First-principles data

| Crystal | Space group | Case | Method | Remark | Result |
|---|---|---|---|---|---|
| cubic CaF2 | Fm-3m | O_F-Y_Ca complex, charge 0, C3v symmetry | RPBE at r2SCAN's lattice | - | bond length O-Y (at the defect) 2.096 Å |
| perovskite CaTiO3/CaHfO3 (001) superlattice | - | 1 and 1 cation planes in turn, stress-free, space group P21 | PBEsol | not checked against measurements | lowest zone-center optical phonon (40-atom cell, no LO-TO splitting) 78 cm-1; highest zone-center optical phonon (40-atom cell, no LO-TO splitting) 810 cm-1 |
| cubic Al2Au | Fm-3m | vacancy-mediated migration of vanadium, on Al's site, paired with a vacancy of Al | PBEsol on r2SCAN geometries | not checked against measurements | solute-vacancy binding energy (positive if they attract) 0.34 eV |
| amorphous indium gallium zinc oxide with an atomic ratio of In:Ga:Zn = 2:1:3 | - | O atom (bonded to 2 In, 1 Ga and 1 Zn; 2.64 Å from the defect) at an O vacancy holding one H (charge +1; as H on metal; the missing O was bonded to 2 In and 1 Ga; nearest metals In at 2.1 Å, In at 2.3 Å, Ga at 2.7 Å, Zn at 3.0 Å and Ga at 3.2 Å) | LAK on r2SCAN geometries | such values missed their lab check; a learned potential made the glass; includes a lasting rearrangement of the glass | quadrupole coupling C_Q of ¹⁷O -3.20 MHz |
| amorphous Ga-Zn mixed oxide with a molar Ga-to-Zn ratio of 2:1 | - | Ga atom (bonded to 4 O; 3.52 Å from the defect) at an O vacancy (charge 0; the missing O was bonded to 2 Ga and 2 Zn; nearest metals Zn at 2.1 Å, Ga at 2.2 Å, Ga at 2.2 Å, Zn at 2.3 Å and Ga at 3.5 Å) | r²SCAN | not checked against measurements; a learned potential made the glass; with the core hole its sign may differ | initial-state Ga 1s binding-energy shift (relative to its element's mean in the defect-free film) -0.13 eV; initial-state Ga 1s binding-energy shift (relative to the same atom without the defect) 0.05 eV |
| orthorhombic RhSi | Pnma | isolated 0.77 nm thick (010) slab, 5 atomic layers | PBEsol on rescaled r2SCAN geometries | this method missed its lab check on elements' work functions | work function 4.88 eV |
| gaseous MoSF | - | name: fluorosulfidomolybdenum | binary-encounter-Bethe (BEB) theory on G0W0 levels//ωB97X-D3(BJ) | not checked against measurements | electron-impact ionization rate coefficient (Maxwellian electrons, kT = 2 eV) 4.3e-16 m³/s; electron-impact ionization rate coefficient (Maxwellian electrons, kT = 3 eV) 3.1e-15 m³/s; electron-impact ionization rate coefficient (Maxwellian electrons, kT = 5 eV) 1.8e-14 m³/s; electron-impact ionization rate coefficient (Maxwellian electrons, kT = 10 eV) 8.1e-14 m³/s |
| amorphous Ga-Zn mixed oxide with a molar Ga-to-Zn ratio of 1:2 | - | O atom (bonded to 2 Ga and 1 Zn; 2.59 Å from the defect) at interstitial H (charge -1; as H on metal; nearest metals Zn at 1.6 Å, Zn at 1.7 Å, Zn at 2.9 Å, Zn at 3.1 Å and Ga at 3.2 Å) | LAK on r2SCAN geometries | such values missed their lab check; a learned potential made the glass; usually not the lowest form at this charge | quadrupole coupling C_Q of ¹⁷O 5.63 MHz |
| amorphous In-Zn mixed oxide with a molar In-to-Zn ratio of 1:1 | - | O atom (neighbours Zn at 1.94 Å (which has 4 O), In at 2.13 Å (5 O), In at 2.24 Å (5 O), In at 2.24 Å (6 O)), defect-free, quenched sample 6 | r²SCAN | not checked against measurements; a learned potential made the glass | initial-state O 1s binding-energy shift (relative to its element's mean in the defect-free film) 0.40 eV |
| tetragonal IrO2 | P4_2/mnm | diffusion of interstitial Ag | HSE06 on r2SCAN geometries | not checked against measurements; a structure wasn't relaxed in its final electronic state; a hybrid on so coarse a k-mesh is unreliable in a metal | migration barrier (along [001]) 0.03 eV |
| Cd-doped CaTiO3 perovskite (1 Cd replacing Ca per 8 f.u.) | - | stress-free, space group Pm | r2SCAN+rVV10 | not checked against measurements | largest displacement of O from its ideal site 0.49 Å |
| cubic Al3Sc | Pm-3m | diffusion of interstitial Br, at rest Br takes a site of Al and pushes that atom out, under 1 bar of Br2, as if the solution stayed dilute and no compound formed | PBEsol + harmonic transition-state theory on rescaled r2SCAN geometries and vibrations | not checked against measurements; the small cell strains the saddle, raising its energy | log10 of the permeability in atoms/(m s) (100 °C) -53.4; log10 of the permeability in atoms/(m s) (400 °C) -21.8; log10 of the permeability in atoms/(m s) (800 °C) -7.1 |